harmonic transition-state theory on RPBE//rev-vdW-DF2 run on Ru(PF2)(PF3)2(ads) → Ru(PF3)2(ads) + PF2(ads) on Ru(0001) finished: log10 of the forward rate coefficient in s⁻¹ at 200 °C = 3.9, log10 of the forward rate coefficient in s⁻¹ at 300 °C = 5.4, log10 of the forward rate coefficient in s⁻¹ at 400 °C = 6.4, log10 of the site-normalized backward rate constant in s⁻¹ at unit coverages, 300 °C = 9.0
harmonic transition-state theory on RPBE//rev-vdW-DF2 run on the reaction TaI2* + H* → TaI* + HI* on Si-terminated TaSi2(10-12) (remark: the surface itself rearranges) finished: log10 of the forward rate constant in s⁻¹ at 200 °C, per site at unit coverages = 3.6, log10 of the forward rate constant in s⁻¹ at 300 °C, per site at unit coverages = 5.3, log10 of the forward rate constant in s⁻¹ at 400 °C, per site at unit coverages = 6.5
harmonic transition-state theory on r2SCAN+rVV10//rev-vdW-DF2 run on HCOOH* dissociation to COOH* + H* on CO/Rh(111) with 6.0 CO species/nm², 1.01 nm² cell (remark: the same calculation in rev-vdW-DF2 missed its lab check on clean surfaces' barriers; the slab's lower magnetic state isn't used) finished: log10 of the forward rate coefficient in s⁻¹ at 200 °C = 7.6, log10 of the forward rate coefficient in s⁻¹ at 300 °C = 8.3, log10 of the forward rate coefficient in s⁻¹ at 400 °C = 8.8, log10 of the site-normalized backward rate constant in s⁻¹ at unit coverages, 300 °C = 3.8
harmonic transition-state theory on r2SCAN+rVV10//rev-vdW-DF2 run on splitting of surface-bound MoNF5 into surface-bound MoNF4 and one fluorine adatom on the (001) face of beta-Mo2N terminated by molybdenum and nitrogen (remark: the same calculation in rev-vdW-DF2 missed its lab check on barriers; may include the slab's own magnetism) finished: log10 of the forward rate coefficient in s⁻¹ at 200 °C = 6.9, log10 of the forward rate coefficient in s⁻¹ at 300 °C = 8.0, log10 of the forward rate coefficient in s⁻¹ at 400 °C = 8.8, log10 of the site-normalized backward rate constant in s⁻¹ at unit coverages, 300 °C = -3.3
harmonic transition-state theory on rev-vdW-DF2 run on the reaction Si2* → 2 Si* on Mo(110) (remark: this method missed its lab check on barriers; the saddle is mainly another motion than the bond's breaking) finished: log10 of the forward rate coefficient in s⁻¹ at 200 °C = 5.4, log10 of the forward rate coefficient in s⁻¹ at 300 °C = 6.7, log10 of the forward rate coefficient in s⁻¹ at 400 °C = 7.6, log10 of the site-normalized backward rate constant in s⁻¹ at unit coverages, 300 °C = 7.3
harmonic transition-state theory on RPBE//rev-vdW-DF2 run on reaction SiOC(CH3)(CHC(CH3)(O))* → acac* + Si* on Si-terminated CoSi2(111), acac: acetylacetonate finished: log10 of the forward rate coefficient in s⁻¹ at 200 °C = 3.6, log10 of the forward rate coefficient in s⁻¹ at 300 °C = 5.3, log10 of the forward rate coefficient in s⁻¹ at 400 °C = 6.6, log10 of the site-normalized backward rate constant in s⁻¹ at unit coverages, 300 °C = 7.8
harmonic transition-state theory on optB88-vdW//rev-vdW-DF2 run on elementary step CH* -> C* + H* on the Ir(111) surface (remark: the same calculation in rev-vdW-DF2 missed its lab check on barriers) finished: log10 of the forward rate coefficient in s⁻¹ at 200 °C = 1.9, log10 of the forward rate coefficient in s⁻¹ at 300 °C = 3.9, log10 of the forward rate coefficient in s⁻¹ at 400 °C = 5.3, log10 of the site-normalized backward rate constant in s⁻¹ at unit coverages, 300 °C = 7.4
harmonic transition-state theory on rev-vdW-DF2 run on TiBr4* + AlH3* ⟶ AlH3Br* + TiBr3* step at the Al-terminated γ-TiAl (110) slab (remark: this method missed its lab check on barriers; a lower path, on which other bonds change too, may exist) finished: log10 of the forward rate constant in s⁻¹ at 200 °C, per site at unit coverages = 1.9, log10 of the forward rate constant in s⁻¹ at 300 °C, per site at unit coverages = 3.9, log10 of the forward rate constant in s⁻¹ at 400 °C, per site at unit coverages = 5.3
harmonic transition-state theory on RPBE//rev-vdW-DF2 run on surface reaction Ti(HI)(NH)I_ads → Ti(NH)I_ads + HI_ads at the N/Ti-terminated (100) surface of TiN finished: log10 of the forward rate coefficient in s⁻¹ at 200 °C = 10.0, log10 of the forward rate coefficient in s⁻¹ at 300 °C = 10.6, log10 of the forward rate coefficient in s⁻¹ at 400 °C = 11.0, log10 of the site-normalized backward rate constant in s⁻¹ at unit coverages, 300 °C = 12.5
harmonic transition-state theory on rev-vdW-DF2 run on reaction MoCl* → Mo* + Cl* on Mo/Si-terminated tetragonal MoSi2(110) (remark: this method missed its lab check on barriers) finished: log10 of the forward rate coefficient in s⁻¹ at 200 °C = 3.5, log10 of the forward rate coefficient in s⁻¹ at 300 °C = 5.0, log10 of the forward rate coefficient in s⁻¹ at 400 °C = 6.1, log10 of the site-normalized backward rate constant in s⁻¹ at unit coverages, 300 °C = 11.1
harmonic transition-state theory on rev-vdW-DF2 run on the reaction CF2C(O)CHC(CF3)O* → CF2C(O)CHC(CF2)O* + F* on Cu(111) (remark: this method missed its lab check on barriers) finished: log10 of the forward rate coefficient in s⁻¹ at 200 °C = 4.4, log10 of the forward rate coefficient in s⁻¹ at 300 °C = 5.9, log10 of the forward rate coefficient in s⁻¹ at 400 °C = 7.0, log10 of the site-normalized backward rate constant in s⁻¹ at unit coverages, 300 °C = 8.0
harmonic transition-state theory on optB88-vdW//rev-vdW-DF2 run on reaction Al(CH3)3* → Al(CH3)2* + CH3* on Al/Ni-terminated NiAl(110) precovered with 1.8 (Cp) per nm², 1.64 nm² cell (remark: the same calculation in rev-vdW-DF2 missed its lab check on clean surfaces' barriers; may be too fast, as any rise to the separated fragments isn't counted) finished: log10 of the forward rate coefficient in s⁻¹ at 200 °C = 7.5, log10 of the forward rate coefficient in s⁻¹ at 300 °C = 8.4, log10 of the forward rate coefficient in s⁻¹ at 400 °C = 9.0, log10(reaction probability per collision from the gas) at 300 °C, site blocking by the layer ignored = -0.1
harmonic transition-state theory on r2SCAN+rVV10//rev-vdW-DF2 run on Si(CH3)3(ads) → Si(CH3)2(ads) + CH3(ads) on W(110) (remark: the same calculation in rev-vdW-DF2 missed its lab check on barriers) finished: log10 of the forward rate coefficient in s⁻¹ at 200 °C = 7.9, log10 of the forward rate coefficient in s⁻¹ at 300 °C = 8.8, log10 of the forward rate coefficient in s⁻¹ at 400 °C = 9.5, log10 of the site-normalized backward rate constant in s⁻¹ at unit coverages, 300 °C = 2.6
harmonic transition-state theory on r2SCAN+rVV10//rev-vdW-DF2 run on surface reaction Hf(HBr)(NH)Br2_ads → Hf(NH)Br2_ads + HBr_ads at the Hf/N-terminated (100) surface of HfN (remark: the same calculation in rev-vdW-DF2 missed its lab check on barriers; freeing the products takes more than this barrier; a reactant or product has no intact minimum; further bonds break past the saddle) finished: log10 of the forward rate coefficient in s⁻¹ at 200 °C = 10.9, log10 of the forward rate coefficient in s⁻¹ at 300 °C = 11.2, log10 of the forward rate coefficient in s⁻¹ at 400 °C = 11.4
harmonic transition-state theory on r2SCAN+rVV10//rev-vdW-DF2 run on surface reaction SiClF_ads → SiCl_ads + F_ads on C54-type TiSi2(131) terminated by both Si and Ti atoms (axis convention a < b < c) (remark: the same calculation in rev-vdW-DF2 missed its lab check on barriers) finished: log10 of the forward rate coefficient in s⁻¹ at 200 °C = 10.5, log10 of the forward rate coefficient in s⁻¹ at 300 °C = 10.9, log10 of the forward rate coefficient in s⁻¹ at 400 °C = 11.2, log10 of the site-normalized backward rate constant in s⁻¹ at unit coverages, 300 °C = 8.3
harmonic transition-state theory on optB88-vdW//rev-vdW-DF2 run on dissociation of adsorbed SiH4 into adsorbed SiH3 and H on the Co/Si-terminated CoSi(100) surface (remark: the same calculation in rev-vdW-DF2 missed its lab check on barriers; the saddle has no imaginary mode on a rigid slab; it probably has a faster way to split; the saddle is mainly another motion than the bond's breaking) finished: log10 of the forward rate coefficient in s⁻¹ at 200 °C = 12.2, log10 of the forward rate coefficient in s⁻¹ at 300 °C = 12.3, log10 of the forward rate coefficient in s⁻¹ at 400 °C = 12.4, log10 of the site-normalized backward rate constant in s⁻¹ at unit coverages, 300 °C = 10.0, log10 of the probability of reaction per surface impingement from the gas at 300 °C = 0.0
harmonic transition-state theory on optB88-vdW//rev-vdW-DF2 run on surface reaction Ir(CH2CHCH)(CO)3(a) → Ir(CO)3(a) + CH2CHCH(a) over Si-terminated IrSi(011) (axes b < a < c) (remark: the same calculation in rev-vdW-DF2 missed its lab check on barriers; a lower path, on which other bonds change too, may exist) finished: log10 of the forward rate coefficient in s⁻¹ at 200 °C = 2.5, log10 of the forward rate coefficient in s⁻¹ at 300 °C = 4.1, log10 of the forward rate coefficient in s⁻¹ at 400 °C = 5.2, log10 of the site-normalized backward rate constant in s⁻¹ at unit coverages, 300 °C = -4.7
harmonic transition-state theory on r2SCAN+rVV10//rev-vdW-DF2 run on the reaction SiN(CH3)2* + H* → HN(CH3)2* + Si* on Si-terminated MnP-type RhSi(011) (axes b < a < c) (remark: the same calculation in rev-vdW-DF2 missed its lab check on barriers; only an estimate, as no saddle converged) finished: log10 of the forward rate constant in s⁻¹ at 200 °C, per site at unit coverages = 5.3, log10 of the forward rate constant in s⁻¹ at 300 °C, per site at unit coverages = 6.7, log10 of the forward rate constant in s⁻¹ at 400 °C, per site at unit coverages = 7.7, log10 of the site-normalized backward rate constant in s⁻¹ at unit coverages, 300 °C = 4.2
harmonic transition-state theory on RPBE//rev-vdW-DF2 run on reaction Ta(N(CH3)2)4* → Ta(N(CH3)2)3* + N(CH3)2* on N-terminated ε-TaN(10-11) finished: log10 of the forward rate coefficient in s⁻¹ at 200 °C = 13.0, log10 of the forward rate coefficient in s⁻¹ at 300 °C = 13.1, log10 of the forward rate coefficient in s⁻¹ at 400 °C = 13.1, log10 of the site-normalized backward rate constant in s⁻¹ at unit coverages, 300 °C = -5.9
harmonic transition-state theory on RPBE//rev-vdW-DF2 run on the reaction Al(CH3CH(CH2)CH3)(acac)* → Al(acac)* + CH3CH(CH2)CH3* on Al-terminated θ-CuAl2(001), acac: acetylacetonate finished: log10 of the forward rate coefficient in s⁻¹ at 200 °C = 1.3, log10 of the forward rate coefficient in s⁻¹ at 300 °C = 3.6, log10 of the forward rate coefficient in s⁻¹ at 400 °C = 5.2
harmonic transition-state theory on optB88-vdW//rev-vdW-DF2 run on elementary step CH3N(CH2)CHCHN(CH2)CH3* → CH3N(CH2)CHCHN(CH2)CH2* + H* on the Ni-terminated (100) surface of δ-Ni2Si (axes b < a < c) (remark: the same calculation in rev-vdW-DF2 missed its lab check on barriers) finished: log10 of the forward rate coefficient in s⁻¹ at 200 °C = 2.2, log10 of the forward rate coefficient in s⁻¹ at 300 °C = 4.1, log10 of the forward rate coefficient in s⁻¹ at 400 °C = 5.4, log10 of the site-normalized backward rate constant in s⁻¹ at unit coverages, 300 °C = 8.7
harmonic transition-state theory on RPBE//rev-vdW-DF2 run on cyclo[CCCH2CHCHCHCHCH]_ads → cyclo[CCCH2CHCHCCHCH]_ads + H_ads at the Al/Ir-terminated IrAl(110) surface finished: log10 of the forward rate coefficient in s⁻¹ at 200 °C = -0.4, log10 of the forward rate coefficient in s⁻¹ at 300 °C = 2.0, log10 of the forward rate coefficient in s⁻¹ at 400 °C = 3.8, log10 of the site-normalized backward rate constant in s⁻¹ at unit coverages, 300 °C = 2.7
harmonic transition-state theory on rev-vdW-DF2 run on the reaction SiClN(C(CH3)(NCH(CH3)2))(CH(CH3)2)* → iPr-amd* + SiCl* on Ni/Si-terminated NiSi(111), iPr-amd: N,N'-diisopropylacetamidinate (remark: this method missed its lab check on barriers; the surface itself rearranges) finished: log10 of the forward rate coefficient in s⁻¹ at 200 °C = 4.6, log10 of the forward rate coefficient in s⁻¹ at 300 °C = 6.3, log10 of the forward rate coefficient in s⁻¹ at 400 °C = 7.5
harmonic transition-state theory on rev-vdW-DF2 run on the reaction SiBrCl* → SiCl* + Br* on Si-terminated HfSi(210) (axes b < c < a) (remark: this method missed its lab check on barriers) finished: log10 of the forward rate coefficient in s⁻¹ at 200 °C = 11.7, log10 of the forward rate coefficient in s⁻¹ at 300 °C = 11.9, log10 of the forward rate coefficient in s⁻¹ at 400 °C = 12.0, log10 of the site-normalized backward rate constant in s⁻¹ at unit coverages, 300 °C = 9.9